Computed values

[transition-state theory on r²SCAN+rVV10] amorphous SiO2 with 4.1 OH per nm², reaction O-H* + Ru(cymene)(chd) → O-Ru(cymene)(chd·H)* (Ru(cymene)(chd) = (1,3-cyclohexadiene)(p-cymene)ruthenium) at a full inhibitor layer of acetic acid (bound by AcOH + OH* → C2H3O2* + H2O; 3.4 per nm²), less one molecule per cell,, 1.45 nm² cell, gas at 10 Pa (remark: not checked against measurements; an unconfirmed saddle; one patch of a glass that a learned potential made; the slab has a lower form; with estimated vibrations): Arrhenius activation energy of the reaction from the adsorbed state (250 °C) = 0.68 eV, log10 of the prefactor of the reaction from the adsorbed state in s⁻¹ (250 °C) = 12.5, log10 of the rate constant of the reaction from the adsorbed state in s⁻¹ (250 °C) = 6.0, log10 of the forward rate per site in s⁻¹, ignoring the reverse reaction (250 °C) = -1.6
[transition-state theory on rev-vdW-DF2//r²SCAN+rVV10] clean (100) surface of TiN, reaction [C4H9S]* + Hf(NMe2)4 → NMe2* + [C4H9S]Hf(NMe2)3 (Hf(NMe2)4 = tetrakis(dimethylamido)hafnium) at a full inhibitor layer of butanethiol (bound by BuSH → C4H9S* + ½ H2; 5.6 per nm²), less one molecule per cell,, cell footprint 1.78 nm², gas pressure set to 10 Pa (remark: not checked against measurements; from a constrained structure, not a true saddle; its electronic state is in doubt; the reference layer relaxed to a lower form; with estimated vibrations): Arrhenius activation energy of the reaction from the adsorbed state (250 °C) = 3.55 eV, log10 of the rate constant of the reaction from the adsorbed state in s⁻¹ (250 °C) = -26.4
[transition-state theory on r²SCAN+rVV10] amorphous Al2O3 with 7.2 OH per nm², reaction [C8H17S]* + MoO2Cl2 → Cl* + [C8H17S]MoO2Cl at a full inhibitor layer of 1-octanethiol (bound by OctSH + OH* → C8H17S* + H2O; 4.5 per nm²), 1.11 nm² cell, gas at 10 Pa (remark: not checked against measurements; from a constrained structure, not a true saddle; one patch of a glass that a learned potential made; the slab has a lower form; the top may be a constrained point on the way into the layer; with estimated vibrations): Arrhenius activation energy of the reaction from the adsorbed state (400 °C) = 0.39 eV, log10 of the prefactor of the reaction from the adsorbed state in s⁻¹ (400 °C) = 12.2, log10 of the rate constant of the reaction from the adsorbed state in s⁻¹ (400 °C) = 9.3, log10 of the reverse rate constant in s⁻¹ (400 °C) = 6.1, log10 of the reaction probability per collision (400 °C) = -5.2
[transition-state theory on rev-vdW-DF2//r²SCAN+rVV10] Cu (111), bare, reaction Hf(NMe2)4 → C8H23HfN4* + H* (by C-H scission; Hf(NMe2)4 = tetrakis(dimethylamido)hafnium) at a full inhibitor layer of methanethiol (bound by MeSH → CH3S* + ½ H2; 6.1 per nm²), less one molecule per cell,, cell footprint 1.48 nm², gas pressure set to 10 Pa (remark: not checked against measurements; the inhibitors move aside, over an unknown barrier; with estimated vibrations): Arrhenius activation energy of the reaction from the adsorbed state (250 °C) = 0.60 eV, log10 of the rate constant of the reaction from the adsorbed state in s⁻¹ (250 °C) = 7.3, log10 of the reaction probability per collision (250 °C) = -12.9
[transition-state theory on rev-vdW-DF2//r²SCAN+rVV10] Ru (0001), bare, reaction AcOH → OAc* + H* (by O-H scission; AcOH = acetic acid), cell footprint 1.01 nm², gas pressure set to 10 Pa (remark: this method missed its lab check on sticking probabilities; with estimated vibrations): Arrhenius activation energy of the reaction from the adsorbed state (250 °C) = 0.26 eV, log10 of the rate constant of the reaction from the adsorbed state in s⁻¹ (250 °C) = 10.4, log10 of the reverse rate constant in s⁻¹ (250 °C) = 1.5, log10 of the reaction probability per collision (250 °C) = 0.0
[transition-state theory on HSE06-D3(BJ)//r²SCAN+rVV10] amorphous Si3N4, surface groups: 4.3 NH2/nm² + 4.3 NH/nm², reaction [C5H7O2]* + TiCl4 → Cl* + [C5H7O2]TiCl3 at a full inhibitor layer of acetylacetone (enol) (bound by Hacac + NH2* → C5H7O2* + NH3; 3.4 per nm²), cell footprint 1.16 nm², gas pressure set to 10 Pa (remark: not checked against measurements; a higher saddle may lie on the way; its edge-sharing tetrahedra may be unusually reactive; one patch of a glass that a learned potential made; the slab has a lower form; with estimated vibrations): Arrhenius activation energy of the reaction from the adsorbed state (250 °C) = 3.51 eV, log10 of the rate constant of the reaction from the adsorbed state in s⁻¹ (250 °C) = -20.7, log10 of the reverse rate constant in s⁻¹ (250 °C) = -23.2, log10 of the reaction probability per collision (250 °C) = -28.4
[transition-state theory on r²SCAN+rVV10] bare W(110), reaction PhNMe2 → C8H10N* + H* (by C-H scission; PhNMe2 = N,N-dimethylaniline), 1.13 nm² cell, gas at 10 Pa (remark: this method missed its lab check on sticking probabilities): Arrhenius activation energy of the reaction from the adsorbed state (250 °C) = 0.69 eV, log10 of the prefactor of the reaction from the adsorbed state in s⁻¹ (250 °C) = 13.0, log10 of the rate constant of the reaction from the adsorbed state in s⁻¹ (250 °C) = 6.4, log10 of the reverse rate constant in s⁻¹ (250 °C) = -2.4, log10 of the reaction probability per collision (250 °C) = 0.0
[transition-state theory on r²SCAN+rVV10] amorphous HfO2 surface bearing 6.7 OH groups per nm², reaction [C2H5S]* + HfCp(NMe2)3 → NMe2* + [C2H5S]Hf(C5H5)(NMe2)2 (HfCp(NMe2)3 = (cyclopentadienyl)tris(dimethylamido)hafnium) at a full inhibitor layer of ethanethiol (bound by EtSH + OH* → C2H5S* + H2O; 3.3 per nm²), less one molecule per cell,, cell footprint 1.19 nm², gas pressure set to 10 Pa (remark: not checked against measurements; a lower path may exist; from a constrained structure, not a true saddle; one patch of a glass that a learned potential made; the products lie above the transition state; with estimated vibrations): Arrhenius activation energy of the reaction from the adsorbed state (250 °C) = 0.99 eV, log10 of the prefactor of the reaction from the adsorbed state in s⁻¹ (250 °C) = 8.1, log10 of the rate constant of the reaction from the adsorbed state in s⁻¹ (250 °C) = -1.5, log10 of the reverse rate constant in s⁻¹ (250 °C) = 5.8, log10 of the reaction probability per collision (250 °C) = -10.0